{"compound": "ordered Y₃ZnAl₁.₅In₀.₅", "space_group": "I4mm, #107", "method": "PET-OMat-S (machine-learned potential)", "cell volume per atom [Å^3/atom]": 23.8}